According to r²SCAN, MnIrZn₄ in Cmcm has a Mn 3d PDOS at EF (states/eV/Mn atom) of 0.31, an Ir 5d PDOS at EF (states/eV/Ir atom) of 0.33 and a Zn 3d PDOS at EF (states/eV/Zn atom) of 0.006.
According to r2SCAN+rVV10, Tl₂LaInCl₆ in P2₁/c has a mean Bader atomic volume of thallium of 31.5 Å3, a mean Bader atomic volume of lanthanum of 20.6 Å3, a mean Bader atomic volume of indium of 30.1 Å3 and a mean Bader atomic volume of chlorine of 33.8 Å3.
According to r2SCAN+U shifted to the HSE06 gap, K₂TlMoF₆ in P2₁/c has a photon energy hν at the 1 per micron onset of direct absorption of 4.01 eV, a calculated offset of the absorption onset above the band gap of 0.30 eV, a photon energy hν at the 10 per micron onset of direct absorption of 5.73 eV, a linear absorption coefficient (direct transitions, 589 nm) of 0.00 per μm and a limiting efficiency of a 0.5-micrometre-thick solar cell based on the direct absorption spectrum of 0.0 %.
At the r²SCAN level, PtGaTaO6 in P42nm shows an energy above the ground-state hull of 27 meV/atom, an E_coh of 5.70 eV atom⁻¹, a density ρ of 9.19 g/cm^3 and a SOC-corrected formation energy of -1.983 eV atom⁻¹.